First-principles data

Compound & Symmetry & System & Method & Remark & Result \\
\hline
Ca3P2 & C2/m & holes & r2SCAN with spin–orbit coupling & - & thermopower at 900 K for a doping level of 1e+18 cm⁻³ 760 uV/K; thermopower at 900 K for a doping level of 1e+19 cm⁻³ 562 uV/K; thermopower at 900 K for a doping level of 1e+20 cm⁻³ 364 uV/K; thermopower at 900 K for a doping level of 1e+21 cm⁻³ 178 uV/K \\
hP12-tungsten diboride & - & valence-band holes & r2SCAN with spin–orbit coupling & The undoped crystal's own electrons and holes change the coefficient by 10 μV/K or more up to 10²¹ per cm³ at 300 K, up to 10²¹ at 600 K and up to 10²¹ at 900 K, and the second set's often at heavier doping and lower temperature too. Those values, of which some even have their sign reversed, hang on the overlap, and on giving electrons and holes the same relaxation time. r2SCAN can close a real gap & thermopower at 900 K for a doping level of 1e+18 cm⁻³ -7 uV/K; thermopower at 900 K for a doping level of 1e+19 cm⁻³ -7 uV/K; thermopower at 900 K for a doping level of 1e+20 cm⁻³ -7 uV/K; thermopower at 900 K for a doping level of 1e+21 cm⁻³ -7 uV/K \\
Sb$_2$Se$_2$S & #160 & valence-band holes & r2SCAN with spin–orbit coupling & The undoped crystal's own electrons and holes change the coefficient by 10 μV/K or more up to 10¹⁸ per cm³ at 600 K and up to 10¹⁹ at 900 K, and the second set's often at heavier doping and lower temperature too. Those values hang on the gap, and on giving electrons and holes the same relaxation time. r2SCAN usually makes a gap too narrow. HSE06 gives these bands a gap of 0.55 eV & thermopower at 900 K for a doping level of 1e+18 cm⁻³ 35 uV/K; thermopower at 900 K for a doping level of 1e+19 cm⁻³ 272 uV/K; thermopower at 900 K for a doping level of 1e+20 cm⁻³ 317 uV/K; thermopower at 900 K for a doping level of 1e+21 cm⁻³ 142 uV/K \\
TbAgSe2 & I41md & electrons & r2SCAN with spin–orbit coupling & The undoped crystal's own electrons and holes change the coefficient by 10 μV/K or more up to 10¹⁸ per cm³ at 900 K, and the second set's often at heavier doping and lower temperature too. Those values hang on the gap, and on giving electrons and holes the same relaxation time. r2SCAN usually makes a gap too narrow. In the DFT code and without spin-orbit coupling, HSE06 gives these bands a gap of 1.43 eV & thermopower at 900 K for a doping level of 1e+18 cm⁻³ -486 uV/K; thermopower at 900 K for a doping level of 1e+19 cm⁻³ -319 uV/K; thermopower at 900 K for a doping level of 1e+20 cm⁻³ -189 uV/K; thermopower at 900 K for a doping level of 1e+21 cm⁻³ -138 uV/K \\
scheelite-type barium molybdate & #88 & valence-band holes & HSE06 with spin–orbit coupling & - & thermopower at 900 K for a doping level of 1e+18 cm⁻³ 869 uV/K; thermopower at 900 K for a doping level of 1e+19 cm⁻³ 671 uV/K; thermopower at 900 K for a doping level of 1e+20 cm⁻³ 472 uV/K; thermopower at 900 K for a doping level of 1e+21 cm⁻³ 274 uV/K \\
CdBe$_2$Se$_3$ & #43 & valence-band holes & HSE06 with spin–orbit coupling & - & thermopower at 900 K for a doping level of 1e+18 cm⁻³ 658 uV/K; thermopower at 900 K for a doping level of 1e+19 cm⁻³ 460 uV/K; thermopower at 900 K for a doping level of 1e+20 cm⁻³ 269 uV/K; thermopower at 900 K for a doping level of 1e+21 cm⁻³ 107 uV/K \\
La$_2$Bi$_2$Ti$_3$O$_{12}$ & #42 & valence-band holes & r2SCAN with spin–orbit coupling & - & thermopower at 900 K for a doping level of 1e+18 cm⁻³ 843 uV/K; thermopower at 900 K for a doping level of 1e+19 cm⁻³ 645 uV/K; thermopower at 900 K for a doping level of 1e+20 cm⁻³ 447 uV/K; thermopower at 900 K for a doping level of 1e+21 cm⁻³ 250 uV/K \\
SrGaF$_5$ & #15 & valence-band holes & HSE06 with spin–orbit coupling & The holes are so heavy that they may hop rather than move in bands, which the calculation assumes & thermopower at 900 K for a doping level of 1e+18 cm⁻³ 904 uV/K; thermopower at 900 K for a doping level of 1e+19 cm⁻³ 705 uV/K; thermopower at 900 K for a doping level of 1e+20 cm⁻³ 507 uV/K; thermopower at 900 K for a doping level of 1e+21 cm⁻³ 308 uV/K \\
ZrGe$_2$F$_8$ & #12 & valence-band holes & HSE06 with spin–orbit coupling & - & thermopower at 900 K for a doping level of 1e+18 cm⁻³ 803 uV/K; thermopower at 900 K for a doping level of 1e+19 cm⁻³ 605 uV/K; thermopower at 900 K for a doping level of 1e+20 cm⁻³ 406 uV/K; thermopower at 900 K for a doping level of 1e+21 cm⁻³ 207 uV/K \\
BaAg$_2$SnS$_4$ & #23 & valence-band holes & r2SCAN with spin–orbit coupling & The undoped crystal's own electrons and holes change the coefficient by 10 μV/K or more up to 10¹⁸ per cm³ at 900 K, and the second set's often at heavier doping and lower temperature too. Those values hang on the gap, and on giving electrons and holes the same relaxation time. r2SCAN usually makes a gap too narrow. HSE06 gives these bands a gap of 1.38 eV & thermopower at 900 K for a doping level of 1e+18 cm⁻³ 480 uV/K; thermopower at 900 K for a doping level of 1e+19 cm⁻³ 355 uV/K; thermopower at 900 K for a doping level of 1e+20 cm⁻³ 172 uV/K \\
γ-germanium selenide & #186 & electrons as charge carriers & HSE06 with spin–orbit coupling & - & thermopower at 900 K for a doping level of 1e+18 cm⁻³ -100 uV/K; thermopower at 900 K for a doping level of 1e+19 cm⁻³ -137 uV/K; thermopower at 900 K for a doping level of 1e+20 cm⁻³ -238 uV/K; thermopower at 900 K for a doping level of 1e+21 cm⁻³ -114 uV/K \\
CaLa$_4$Cu$_6$S$_{10}$ & #2 & valence-band holes & HSE06 with spin–orbit coupling & - & thermopower at 900 K for a doping level of 1e+18 cm⁻³ 667 uV/K; thermopower at 900 K for a doping level of 1e+19 cm⁻³ 469 uV/K; thermopower at 900 K for a doping level of 1e+20 cm⁻³ 277 uV/K; thermopower at 900 K for a doping level of 1e+21 cm⁻³ 112 uV/K \\
BaPd$_2$S$_4$ & #11 & valence-band holes & r2SCAN with spin–orbit coupling & The undoped crystal's own electrons and holes change the coefficient by 10 μV/K or more up to 10¹⁸ per cm³ at 900 K, and the second set's often at heavier doping and lower temperature too. Those values hang on the gap, and on giving electrons and holes the same relaxation time. r2SCAN usually makes a gap too narrow. HSE06 gives these bands a gap of 1.78 eV & thermopower at 900 K for a doping level of 1e+18 cm⁻³ 289 uV/K; thermopower at 900 K for a doping level of 1e+19 cm⁻³ 573 uV/K; thermopower at 900 K for a doping level of 1e+20 cm⁻³ 384 uV/K; thermopower at 900 K for a doping level of 1e+21 cm⁻³ 190 uV/K \\
zirconium silicon selenide & #129 & electrons as charge carriers & HSE06 with spin–orbit coupling & - & thermopower at 900 K for a doping level of 1e+18 cm⁻³ 15 uV/K; thermopower at 900 K for a doping level of 1e+19 cm⁻³ 14 uV/K; thermopower at 900 K for a doping level of 1e+20 cm⁻³ 1 uV/K; thermopower at 900 K for a doping level of 1e+21 cm⁻³ -59 uV/K \\
YBi$_2$O$_4$Cl & #123 & electrons as charge carriers & HSE06 with spin–orbit coupling & - & thermopower at 900 K for a doping level of 1e+18 cm⁻³ -494 uV/K; thermopower at 900 K for a doping level of 1e+19 cm⁻³ -298 uV/K; thermopower at 900 K for a doping level of 1e+20 cm⁻³ -126 uV/K \\
Ge$_7$Si$_{25}$ & #1 & electrons as charge carriers & r2SCAN with spin–orbit coupling & The undoped crystal's own electrons and holes change the coefficient by 10 μV/K or more up to 10¹⁸ per cm³ at 600 K and up to 10¹⁹ at 900 K, and the second set's often at heavier doping and lower temperature too. Those values hang on the gap, and on giving electrons and holes the same relaxation time. r2SCAN usually makes a gap too narrow. HSE06 gives these bands a gap of 1.03 eV & thermopower at 900 K for a doping level of 1e+18 cm⁻³ -148 uV/K; thermopower at 900 K for a doping level of 1e+19 cm⁻³ -420 uV/K; thermopower at 900 K for a doping level of 1e+20 cm⁻³ -257 uV/K; thermopower at 900 K for a doping level of 1e+21 cm⁻³ -97 uV/K \\
antifluorite dimagnesium carbide & - & electrons as charge carriers & HSE06 with spin–orbit coupling & - & thermopower at 900 K for a doping level of 1e+18 cm⁻³ -566 uV/K; thermopower at 900 K for a doping level of 1e+19 cm⁻³ -369 uV/K; thermopower at 900 K for a doping level of 1e+20 cm⁻³ -183 uV/K \\
Cs2AgTaS4 & Fddd & electrons & HSE06 with spin–orbit coupling & - & thermopower at 900 K for a doping level of 1e+18 cm⁻³ -747 uV/K; thermopower at 900 K for a doping level of 1e+19 cm⁻³ -548 uV/K; thermopower at 900 K for a doping level of 1e+20 cm⁻³ -350 uV/K; thermopower at 900 K for a doping level of 1e+21 cm⁻³ -157 uV/K \\
CaLa2O4 & Pnma & electrons & HSE06 with spin–orbit coupling & - & thermopower at 900 K for a doping level of 1e+18 cm⁻³ -656 uV/K; thermopower at 900 K for a doping level of 1e+19 cm⁻³ -459 uV/K; thermopower at 900 K for a doping level of 1e+20 cm⁻³ -264 uV/K; thermopower at 900 K for a doping level of 1e+21 cm⁻³ -91 uV/K \\
AgMg$_2$F$_5$ & #63 & valence-band holes & HSE06 with spin–orbit coupling & - & thermopower at 900 K for a doping level of 1e+18 cm⁻³ 823 uV/K; thermopower at 900 K for a doping level of 1e+19 cm⁻³ 624 uV/K; thermopower at 900 K for a doping level of 1e+20 cm⁻³ 426 uV/K; thermopower at 900 K for a doping level of 1e+21 cm⁻³ 226 uV/K \\
orthorhombic silver indium sulfide & - & electrons as charge carriers & HSE06 with spin–orbit coupling & - & thermopower at 900 K for a doping level of 1e+18 cm⁻³ -414 uV/K; thermopower at 900 K for a doping level of 1e+19 cm⁻³ -224 uV/K; thermopower at 900 K for a doping level of 1e+20 cm⁻³ -81 uV/K \\
HgAsP & #156 & valence-band holes & r2SCAN with spin–orbit coupling & The undoped crystal's own electrons and holes change the coefficient by 10 μV/K or more up to 10¹⁹ per cm³ at 600 K and up to 10¹⁹ at 900 K, and the second set's often at heavier doping and lower temperature too. Those values, of which some even have their sign reversed, hang on the gap, and on giving electrons and holes the same relaxation time. r2SCAN usually makes a gap too narrow. HSE06 gives these bands a gap of 0.61 eV & thermopower at 900 K for a doping level of 1e+18 cm⁻³ -106 uV/K; thermopower at 900 K for a doping level of 1e+19 cm⁻³ 106 uV/K; thermopower at 900 K for a doping level of 1e+20 cm⁻³ 259 uV/K; thermopower at 900 K for a doping level of 1e+21 cm⁻³ 110 uV/K \\
Cu2GaAlO4 & P-3m1 & holes & HSE06 with spin–orbit coupling & - & thermopower at 900 K for a doping level of 1e+18 cm⁻³ 894 uV/K; thermopower at 900 K for a doping level of 1e+19 cm⁻³ 696 uV/K; thermopower at 900 K for a doping level of 1e+20 cm⁻³ 498 uV/K; thermopower at 900 K for a doping level of 1e+21 cm⁻³ 297 uV/K \\
Sr2PtTiO6 & I4/m & holes & r2SCAN with spin–orbit coupling & The undoped crystal's own electrons and holes change the coefficient by 10 μV/K or more up to 10¹⁸ per cm³ at 900 K, and the second set's often at heavier doping and lower temperature too. Those values hang on the gap, and on giving electrons and holes the same relaxation time. r2SCAN usually makes a gap too narrow. HSE06 gives these bands a gap of 2.48 eV & thermopower at 900 K for a doping level of 1e+18 cm⁻³ 504 uV/K; thermopower at 900 K for a doping level of 1e+19 cm⁻³ 622 uV/K; thermopower at 900 K for a doping level of 1e+20 cm⁻³ 427 uV/K; thermopower at 900 K for a doping level of 1e+21 cm⁻³ 230 uV/K \\
LaAgO2 & R-3m & electrons & HSE06 with spin–orbit coupling & - & thermopower at 900 K for a doping level of 1e+18 cm⁻³ -724 uV/K; thermopower at 900 K for a doping level of 1e+19 cm⁻³ -526 uV/K; thermopower at 900 K for a doping level of 1e+20 cm⁻³ -330 uV/K; thermopower at 900 K for a doping level of 1e+21 cm⁻³ -150 uV/K \\
ordered Cd$_{0.5}$Zn$_{0.5}$S & #33 & valence-band holes & r2SCAN with spin–orbit coupling & - & thermopower at 900 K for a doping level of 1e+18 cm⁻³ 734 uV/K; thermopower at 900 K for a doping level of 1e+19 cm⁻³ 536 uV/K; thermopower at 900 K for a doping level of 1e+20 cm⁻³ 340 uV/K; thermopower at 900 K for a doping level of 1e+21 cm⁻³ 156 uV/K \\
CsCl-type cesium bromide & #221 & valence-band holes & r2SCAN with spin–orbit coupling & - & thermopower at 900 K for a doping level of 1e+18 cm⁻³ 850 uV/K; thermopower at 900 K for a doping level of 1e+19 cm⁻³ 652 uV/K; thermopower at 900 K for a doping level of 1e+20 cm⁻³ 454 uV/K; thermopower at 900 K for a doping level of 1e+21 cm⁻³ 264 uV/K \\
IrAsP & #14 & electrons as charge carriers & r2SCAN with spin–orbit coupling & The undoped crystal's own electrons and holes change the coefficient by 10 μV/K or more up to 10¹⁸ per cm³ at 900 K, and the second set's often at heavier doping and lower temperature too. Those values hang on the gap, and on giving electrons and holes the same relaxation time. r2SCAN usually makes a gap too narrow. HSE06 gives these bands a gap of 1.30 eV & thermopower at 900 K for a doping level of 1e+18 cm⁻³ -264 uV/K; thermopower at 900 K for a doping level of 1e+19 cm⁻³ -481 uV/K; thermopower at 900 K for a doping level of 1e+20 cm⁻³ -298 uV/K; thermopower at 900 K for a doping level of 1e+21 cm⁻³ -153 uV/K \\
inverse perovskite Sc$_3$InC & - & valence-band holes & HSE06 with spin–orbit coupling & - & thermopower at 900 K for a doping level of 1e+18 cm⁻³ -13 uV/K; thermopower at 900 K for a doping level of 1e+19 cm⁻³ -11 uV/K; thermopower at 900 K for a doping level of 1e+20 cm⁻³ 12 uV/K; thermopower at 900 K for a doping level of 1e+21 cm⁻³ 93 uV/K \\
BiAsSe$_3$ & #160 & valence-band holes & r2SCAN with spin–orbit coupling & The undoped crystal's own electrons and holes change the coefficient by 10 μV/K or more up to 10¹⁹ per cm³ at 600 K and up to 10²⁰ at 900 K, and the second set's often at heavier doping and lower temperature too. Those values, of which some even have their sign reversed, hang on the gap, and on giving electrons and holes the same relaxation time. r2SCAN usually makes a gap too narrow. HSE06 gives these bands a gap of 0.46 eV & thermopower at 900 K for a doping level of 1e+18 cm⁻³ -26 uV/K; thermopower at 900 K for a doping level of 1e+19 cm⁻³ 133 uV/K; thermopower at 900 K for a doping level of 1e+20 cm⁻³ 297 uV/K; thermopower at 900 K for a doping level of 1e+21 cm⁻³ 137 uV/K \\
Sr3BiN & Pm-3m & electrons & HSE06 with spin–orbit coupling & - & thermopower at 900 K for a doping level of 1e+18 cm⁻³ -194 uV/K; thermopower at 900 K for a doping level of 1e+19 cm⁻³ -356 uV/K; thermopower at 900 K for a doping level of 1e+20 cm⁻³ -186 uV/K \\
body-centered cubic silver phosphate & - & valence-band holes & HSE06 with spin–orbit coupling & - & thermopower at 900 K for a doping level of 1e+18 cm⁻³ 789 uV/K; thermopower at 900 K for a doping level of 1e+19 cm⁻³ 591 uV/K; thermopower at 900 K for a doping level of 1e+20 cm⁻³ 393 uV/K; thermopower at 900 K for a doping level of 1e+21 cm⁻³ 200 uV/K \\